Computed values

With at 1064 nm, r2SCAN carried to HSE06's gap by Miller's rule, we obtain for rhombohedral RbCaRhH6 (R3m) (wavelength: 1064) an effective NLO coefficient at 1064 nm for optimised phase-matching angles of 3.31 pm/V, a d_eff²/n³ for phase-matched SHG at 1064 nm of 2.01 pm²/V², a Kurtz–Perry effective NLO coefficient dKP at a fundamental wavelength of 1064 nm of 2.58 pm/V and a maximum second-order NLO coefficient d with the second harmonic co-polarized with the 1064 nm pump of 3.80 pm/V.
Calculations on orthorhombic BaPbTi2O6 (Amm2) (wavelength: 1064) with at 1064 nm, r2SCAN carried to HSE06's gap by Miller's rule yield an effective NLO coefficient at 1064 nm for optimised phase-matching angles of 10.50 pm/V, a d_eff²/n³ for phase-matched SHG at 1064 nm of 8.61 pm²/V², a Kurtz–Perry effective NLO coefficient dKP at a fundamental wavelength of 1064 nm of 11.28 pm/V and a maximum second-order NLO coefficient d with the second harmonic co-polarized with the 1064 nm pump of 18.28 pm/V.
Calculations on r-BN (R3m) (wavelength: 1064) with at 1064 nm, r2SCAN carried to HSE06's gap by Miller's rule yield an effective NLO coefficient at 1064 nm for optimised phase-matching angles of 10.93 pm/V, a d_eff²/n³ for phase-matched SHG at 1064 nm of 14.51 pm²/V², a Kurtz–Perry effective NLO coefficient dKP at a fundamental wavelength of 1064 nm of 8.29 pm/V and a maximum second-order NLO coefficient d with the second harmonic co-polarized with the 1064 nm pump of 11.97 pm/V.
With at 1064 nm, r2SCAN carried to HSE06's gap by Miller's rule, we obtain for tetragonal PbTe2F10 (P-4m2) (wavelength: 1064) an effective NLO coefficient at 1064 nm for optimised phase-matching angles of 0.95 pm/V, a d_eff²/n³ for phase-matched SHG at 1064 nm of 0.24 pm²/V², a Kurtz–Perry effective NLO coefficient dKP at a fundamental wavelength of 1064 nm of 0.90 pm/V and a maximum second-order NLO coefficient d with the second harmonic co-polarized with the 1064 nm pump of 1.23 pm/V.
Calculations on KNaTeO3 (R3) (wavelength: 1064) with at 1064 nm, r2SCAN carried to HSE06's gap by Miller's rule yield an effective NLO coefficient at 1064 nm for optimised phase-matching angles of 2.85 pm/V, a d_eff²/n³ for phase-matched SHG at 1064 nm of 1.794 pm²/V², a Kurtz–Perry effective NLO coefficient dKP at a fundamental wavelength of 1064 nm of 2.67 pm/V and a maximum second-order NLO coefficient d with the second harmonic co-polarized with the 1064 nm pump of 3.78 pm/V.
Calculations on Sr2H2(BH4)I (R3m) (wavelength: 1064) with at 1064 nm, r2SCAN carried to HSE06's gap by Miller's rule yield an effective NLO coefficient at 1064 nm for optimised phase-matching angles of 2.02 pm/V, a d_eff²/n³ for phase-matched SHG at 1064 nm of 0.742 pm²/V², a Kurtz–Perry effective NLO coefficient dKP at a fundamental wavelength of 1064 nm of 1.96 pm/V and a maximum second-order NLO coefficient d with the second harmonic co-polarized with the 1064 nm pump of 2.99 pm/V.
With at 1064 nm, r2SCAN carried to HSE06's gap by Miller's rule, we obtain for tetragonal GaVO4 (I-4) (wavelength: 1064) an effective NLO coefficient at 1064 nm for optimised phase-matching angles of 0.00 pm/V, a d_eff²/n³ for phase-matched SHG at 1064 nm of 0.00 pm²/V², a Kurtz–Perry effective NLO coefficient dKP at a fundamental wavelength of 1064 nm of 1.88 pm/V and a maximum second-order NLO coefficient d with the second harmonic co-polarized with the 1064 nm pump of 2.57 pm/V.
With at 1064 nm, r2SCAN carried to HSE06's gap by Miller's rule, we obtain for tetragonal CaMgSi2N4 (I-4) (wavelength: 1064) an effective NLO coefficient at 1064 nm for optimised phase-matching angles of 0.00 pm/V, a d_eff²/n³ for phase-matched SHG at 1064 nm of 0.00 pm²/V², a Kurtz–Perry effective NLO coefficient dKP at a fundamental wavelength of 1064 nm of 1.96 pm/V and a maximum second-order NLO coefficient d with the second harmonic co-polarized with the 1064 nm pump of 2.67 pm/V.
With at 1064 nm, r2SCAN carried to HSE06's gap by Miller's rule, we obtain for RbIO3 (R3m) (wavelength: 1064) an effective NLO coefficient at 1064 nm for optimised phase-matching angles of 6.58 pm/V, a d_eff²/n³ for phase-matched SHG at 1064 nm of 7.204 pm²/V², a Kurtz–Perry effective NLO coefficient dKP at a fundamental wavelength of 1064 nm of 7.47 pm/V and a maximum second-order NLO coefficient d with the second harmonic co-polarized with the 1064 nm pump of 10.03 pm/V.
Calculations on Pb3V4O13 (P3) (wavelength: 1064) with at 1064 nm, r2SCAN carried to HSE06's gap by Miller's rule yield an effective NLO coefficient at 1064 nm for optimised phase-matching angles of 0.00 pm/V, a d_eff²/n³ for phase-matched SHG at 1064 nm of 0.00 pm²/V², a Kurtz–Perry effective NLO coefficient dKP at a fundamental wavelength of 1064 nm of 7.90 pm/V and a maximum second-order NLO coefficient d with the second harmonic co-polarized with the 1064 nm pump of 10.85 pm/V.
With at 1064 nm, r2SCAN carried to HSE06's gap by Miller's rule, we obtain for trigonal GaNHF (P3m1) (wavelength: 1064) an effective NLO coefficient at 1064 nm for optimised phase-matching angles of 0.77 pm/V, a d_eff²/n³ for phase-matched SHG at 1064 nm of 0.11 pm²/V², a Kurtz–Perry effective NLO coefficient dKP at a fundamental wavelength of 1064 nm of 0.59 pm/V and a maximum second-order NLO coefficient d with the second harmonic co-polarized with the 1064 nm pump of 0.83 pm/V.